DFT results

LDA gives Ga substituting for Sn in Cd3SnSe4 (I-42m) (1 in 4) (remark: doubtful: it includes the strain energy of another functional's geometry) a substitutional energy of -0.27 eV.
HSE06 predicts that O substituting for N (next to 4 Hf and 2 Zr) in HfZr3TiN5 (I4mm) (1 in 25) has a substitutional energy of -1.04 eV.
LDA gives Ga substituting for Zn (9-fold site) in Y3Zn4Al7 (C2/m) (1 in 12) (remark: doubtful: it includes the strain energy of another functional's geometry) a substitutional energy of -0.17 eV.
TM gives an In_{Sn} center (site 2 of 2) in monoclinic Sn2AgAs3 (#9) (site fraction 1/12) (remark: doubtful: it includes the strain energy of another functional's geometry) a substitutional energy of 0.03 eV.
vdW-DF2 predicts that a Ta_{Mn} center (site 1 of 2) in triclinic MnZnSiO5 (#2) (site fraction 1/4) (remark: not the ground state; doubtful: it includes the strain energy of another functional's geometry) has a substitutional energy of -4.52 eV.
HSE06 gives a Tl_{In} center in rhombohedral ordered In0.25Al0.75P (#160) (site fraction 1/4) (remark: doubtful: it includes the strain energy of another functional's geometry) a substitutional energy of 1.09 eV.
r²SCAN+rVV10 predicts that an Al_{Ge} center (next to 1 S) in orthorhombic ordered GeS0.5Te0.5 (#26) (site fraction 1/16) has a substitutional energy of -0.28 eV.
vdW-DF3-opt1 predicts that an In_{Al} center in tetragonal SnAlZn2Ba (#107) (site fraction 1/5) (remark: doubtful: it includes the strain energy of another functional's geometry) has a substitutional energy of -0.12 eV.
HSE06 gives Ti substituting for Mn in TaMn4Rh (F-43m) (1 in 16) (remark: doubtful: the cells may differ in a second way, such as a distortion that only some of them made, so their differences needn't come from the stated change) a substitutional energy of -2.78 eV.
PET-OMat-S (machine-learned potential) gives As substituting for N (site 2 of 3) in ScIn5N6 (P31m) (1 in 18) a substitutional energy of 1.26 eV.
LDA gives a S_{As} center (site 1 of 2) in triclinic CaAsSe3 (#1) (site fraction 1/6) (remark: doubtful: it includes the strain energy of another functional's geometry) a substitutional energy of 0.68 eV.
HSE06 predicts that a Hg_{Zn} center in orthorhombic ZnCdGeO4 (#74) (site fraction 1/4) (remark: doubtful: it includes the strain energy of another functional's geometry) has a substitutional energy of 3.31 eV.
AM05 gives an I_{Se} center in monoclinic Sn3TiS6Se2 (#5) (site fraction 1/4) (remark: doubtful: it includes the strain energy of another functional's geometry) a substitutional energy of -0.38 eV.
PBEsol predicts that an Al_{Ge} center in orthorhombic GaZn2LaGe (#67) (site fraction 1/6) has a substitutional energy of 0.42 eV.
HSE06 gives a Co_{Ni} center in orthorhombic Ni4TiHf2Si4 (#71) (site fraction 1/12) a substitutional energy of 0.68 eV.
PET-MAD-S 1.6 (machine-learned potential) gives a Pb_{As} center (9-fold site) in hexagonal Ru6YAs4 (#187) (site fraction 1/12) a substitutional energy of 3.27 eV.
r²SCAN+SOC gives a Sc_{Lu} center in tetragonal Pt2LuSi2 (#129) (site fraction 1/8) a substitutional energy of 0.31 eV.
PET-OMat-S (machine-learned potential) gives a Ti_{Hf} center (site 2 of 2) in rhombohedral VZrHf2N4 (#160) (site fraction 1/8) (remark: doubtful: the cells may differ in a second way, such as a distortion that only some of them made, so their differences needn't come from the stated change) a substitutional energy of 0.06 eV.
HSE06 gives As substituting for P in H2MnP2O7 (C2/c) (1 in 8) (remark: doubtful: it includes the strain energy of another functional's geometry) a substitutional energy of 3.98 eV.
SevenNet-l3i5 (machine-learned potential) gives a Rh_{Ge} center in rhombohedral GeBi2Te4 (#166) (site fraction 1/4) (remark: doubtful: it includes the strain energy of another functional's geometry) a substitutional energy of -0.21 eV.
r2SCAN gives a Te_{Se} center in tetragonal SnY5Se4 (#87) (site fraction 1/12) a substitutional energy of 1.02 eV.
HSE06 gives a Se_{Zn} center in zinc metagermanate ilmenite (site fraction 1/8) a substitutional energy of 5.73 eV.
HSE06 predicts that a Cd_{Ga} center (next to 2 Ga and 1 Zn) in monoclinic Ga4Zn2Y3 (#12) (site fraction 1/12) has a substitutional energy of 0.79 eV.
HSE06 gives a B_{Ga} center (site 2 of 3) in tetragonal Ga5In2Sb7 (#119) (site fraction 1/10) (remark: doubtful: it includes the strain energy of another functional's geometry) a substitutional energy of 2.08 eV.